Computed values

formula, symmetry, case, method, remark, result
F/a-HfO2 at 6.7 F atoms nm⁻², -, "F atom (bonded to B, and to Hf of the surface; one of 2 alike) of intact adsorbed BF3, at a coverage of 0.84/nm²", PBEsol ΔSCF on r²SCAN+rVV10 geometries, "not checked against measurements; one small patch, and a learned potential made the glass; the surface is metastable, as it has a lower form", core-level F 1s binding-energy shift (relative to F bonded to B in gaseous BF3) -2.90 eV
4H-SiC, -, "defect pair of the carbon self-interstitial and substitutional vanadium on the silicon site, 4H polytype, charge 0, spin 1/2, on the quasi-cubic site of Si, about Cs symmetry, nucleus: Si with 4 C at 1.84 to 1.90 Å, 3.13 Å from the atom with the most spin, mean of 2 alike", DFT-HSE06, the isotropic part lacks core polarization, isotropic ²⁹Si hyperfine coupling a -14.8 MHz; axial ²⁹Si hyperfine coupling b (A∥ = a + 2b) -0.82 MHz
α-cristobalite SiO2(101) with 4.9 single silanols per nm², -, "reaction O-Co(C5H5)* + H2S → O-Co(SH)* + CpH (co-reactant's ligand exchange; following O-H* + CoCp2 → O-Co(C5H5)* + CpH; the grafted Co is bonded to one O and one OH of the surface), 1.63 nm² cell", r²SCAN+rVV10, the reference surface isn't in its lowest form, zero-point correction to the activation barrier (from the adsorbed state) -0.05 eV
wurtzite AlN, "P63mc, No. 186", "(V(N)–Li(Al)) defect complex, charge 0, spin 1/2, about Cs symmetry, nucleus: Al with 4 N at 1.86 to 1.91 Å, 3.0 Å from the atom with the most spin, mean of 2 alike", r²SCAN on HSE06 geometries, "rough, as it's sensitive to the k-mesh; the isotropic part lacks core polarization", isotropic ²⁷Al hyperfine coupling a 11.7 MHz; axial ²⁷Al hyperfine coupling b (A∥ = a + 2b) 0.88 MHz
clean (111) surface of aluminum, -, "O atom (in CO; bonded to C; one of 2 alike) of the adsorbed product of the step W(CO)5* → W(CO)4* + CO* (earlier: W(CO)6 dissociates at its bond to CO), at a coverage of 0.91/nm²", RPBE ΔSCF on r²SCAN+rVV10 geometries, "its lab check passed, but had no case like this; the product may have lower forms", "core-level O 1s binding energy (from the Fermi level, calibrated to one measured line) 532.48 eV"
reaction CoCp(CO)2* → Co(cyclo[CCHCHCHCH])(CO)2* + H* on Co/Si-terminated CoSi(100) precovered with 15.4 H per nm², -, surface cell area 1.56 nm², harmonic transition-state theory on RPBE//rev-vdW-DF2, "the barrier may be too high, as the path starts above the reactants' lowest state; may be too fast, as any rise to the separated fragments isn't counted", "log10 of the reaction probability per collision from the gas (300 °C, if the layer doesn't block it) -15.6"
transition state in the aqueous cleavage of the Si-O bond of Si(CH3)2-O in the ring Si(CH3)2O(SiH2O)3 (a cluster model of a low-k organosilicate) by water, -, "3 further explicit waters, in pure water, direct path with no adduct; at this point: Si-O forms, Si-O breaks and 4 H transfers", B3LYP-D4/C-PCM, -, Si-O distance (bond to the leaving group) 1.999 Å; magnitude of the imaginary frequency 456 cm-1; Si-O distance (forming bond) 1.807 Å; angle between the forming bond and the bond to the leaving group 168 degrees
rutile TiO2 codoped with 2 Ga_Ti and 1 Mo_Ti per 16 f.u., -, "most stable of the configurations tested, unstressed, monoclinic Cm", DFT-PBEsol, not checked against measurements, "lowest zone-center optical phonon (48-atom cell, no LO-TO splitting) 48 cm-1; highest zone-center optical phonon (48-atom cell, no LO-TO splitting) 835 cm-1"
otherwise H-covered Si(001)-2×1, -, "band of the Si-Cl stretch of Cl bonded to Si (2 modes per cell) at the reacting site after the step SiH2Cl2(g) → SiH2Cl* + Cl* (at the two atoms of one dimer (bare Si and bare Si)), 2.4 nm² cell", DFT-PBEsol, the product may have lower forms, mean length of the stretching bonds 2.077 Å
alpha-Al2O3, -, "(F(O)–C(Al)) defect complex, charge +3, spin 1/2, about C1 symmetry, nucleus: F with 2 Al at 1.86 to 1.87 Å, part of the defect, 2.78 Å from the atom with the most spin", r²SCAN on HSE06 geometries, -, net spin on the atom (in its Voronoi cell) -0.001 electrons
non-crystalline In-Ga oxide of metal composition In:Ga = 3:1, -, no defects introduced, HSE06 on r²SCAN geometries, "such values missed their lab check, which had only other elements; a learned potential made the glass", mean size of the quadrupole coupling C_Q of ¹¹⁵In (mean over 8 quenched samples) 214 MHz; mean size of the quadrupole coupling C_Q of ¹¹⁵In (lowest of 8 quenched samples) 201 MHz; mean size of the quadrupole coupling C_Q of ¹¹⁵In (highest of 8 quenched samples) 231 MHz; scatter (1σ) of the mean size of the quadrupole coupling C_Q of ¹¹⁵In (over 8 quenched samples) 12 MHz
SiO2-on-silicon system with (110) substrate orientation, -, "Si dangling bond (backed by three Si, a centre of the Pb family) with added F (charge 0; 0.1 Å into the Si from the interface; nearest its centre are F at 0.8 Å, Si at 0.8 Å and Si at 2.6 Å) in a stack", PBEsol on HSE06 geometries, atoms' shifts narrowly missed their lab check; one small model of the interface, initial-state Si 2p binding-energy shift caused by the defect (one atom 0.8 Å from the defect's centre) 0.83 eV; initial-state Si 2p binding-energy shift caused by the defect (one atom 2.6 Å from the defect's centre) -0.04 eV; initial-state Si 2p binding-energy shift caused by the defect (mean over 2 atoms 2.7 Å from the defect's centre) -0.01 eV; initial-state O 1s binding-energy shift caused by the defect (one atom 2.9 Å from the defect's centre) -0.04 eV; initial-state O 1s binding-energy shift caused by the defect (one atom 3.1 Å from the defect's centre) -0.07 eV; initial-state O 1s binding-energy shift caused by the defect (one atom 3.2 Å from the defect's centre) -0.10 eV
amorphous In-Ga oxide (In:Ga = 2:1), -, "O atom (bonded to 3 In and 1 Ga; 2.58 Å from the defect) at interstitial H (charge -1; as a hydroxyl; nearest metals In at 2.5 Å, In at 2.6 Å, In at 2.7 Å, Ga at 2.8 Å and Ga at 3.1 Å)", DFT-r2SCAN, "not checked against measurements; a learned potential made the glass; metals trap two of the electrons, and in HSE06 such forms are almost never as stable as charge +1; includes a lasting rearrangement of the glass; without the cell's charged background, about 0.2 eV higher per unit of positive charge; with the core hole its sign may differ", initial-state O 1s binding-energy shift (relative to its element's mean in the defect-free film) 0.28 eV; initial-state O 1s binding-energy shift (relative to the same atom without the defect) 0.21 eV
"perovskite SrTiO3:Nd,Al (4 Nd_Sr + 4 Al_Ti per 8 f.u.)", -, "one SQS, stress-free, space group Cc, pseudocubic axes a ≤ b ≤ c, single domain at 0 K and fixed strain", DFT-PBEsol, the same calculation in r2SCAN+rVV10 missed its lab check; omits the quantum motion that keeps real SrTiO3 non-polar, "permittivity between fields of ±1 MV/cm (along a) 44.8; polarization induced by 1 MV/cm (along a, in the stiffer sense) 3.87 μC/cm²; energy density stored at 1 MV/cm (along a, in the stiffer sense) 1.91 J/cm³; polarization induced by 1 MV/cm (along a, in the softer sense) 3.89 μC/cm²; energy density stored at 1 MV/cm (along a, in the softer sense) 1.92 J/cm³"
"Zr-doped layered hexagonal AlN with charge-compensating cation vacancies (Zr on 6.25%, vacancies on 2.08% of cation sites), layers held flat", -, "+3% biaxial strain relative to the wurtzite phase's (0001) plane, one Al44Zr3N48 SQS cell", DFT (LDA), not checked against measurements, energy relative to the wurtzite film 108.6 meV per formula unit
Rh(001)/P4mm-PbZr0.5Ti0.5O3(001)/Rh(001) junction in short circuit, -, "16 cation planes thick, ending in (Zr,Ti)O2 below and PbO above, ordered alloy, fcc Rh strained to fit the film, single domain, at the top electrode", TASK on r²SCAN+rVV10 geometries, the same calculation in r2SCAN+rVV10 missed its lab check; the electrode is strained by up to 6.0%; an interface reacted; includes any change in the interface's bonding, change in the electron barrier on polarization switching (pointing away from the electrode minus toward it) -0.06 eV